Calculated properties

The (Cl_O + Vac_O) complex in monoclinic ZrO2 (charge -2, spin 1/2, on the O site with 4 Zr at a mean 2.21 Å and the O site with 3 Zr at a mean 2.09 Å, about C1 symmetry, nucleus: Zr with 6 O at 2.06 to 2.26 Å, 3.47 Å from the atom with the most spin) was studied in HSE06 (remark: hardly checked against measurements for such a metal; much of the isotropic part may be the PAW potential's error; the isotropic part is numerically unsure by about 3 MHz; the orbital term is left out, and may be large; the isotropic part lacks core polarization), where its isotropic ⁹¹Zr hyperfine coupling a equals -14.3 MHz.